DFT results

cubic Cd4S3O in P-43m; r²SCAN+rVV10 (remark: doubtful: it includes the strain energy of another functional's geometry); energy of mixing from CdS and CdO in the F-43m structure 39.23 meV/atom